DFT results

At the harmonic transition-state theory on rev-vdW-DF2 level, the reaction Ir(CH2CHCH2)(CO)3* + O* → Ir(CO)3* + CH2CH(CH2)O* on Ir(100) (remark: this method missed its lab check on barriers; no saddle was found on the path) shows a log10 of the forward rate constant in s⁻¹ (200 °C, per site at unit coverages) of -11.9, a log10 of the forward rate constant in s⁻¹ (300 °C, per site at unit coverages) of -7.2, a log10 of the forward rate constant in s⁻¹ (400 °C, per site at unit coverages) of -3.9 and a log10 of the backward rate constant in s⁻¹ (300 °C, per site at unit coverages) of -8.8.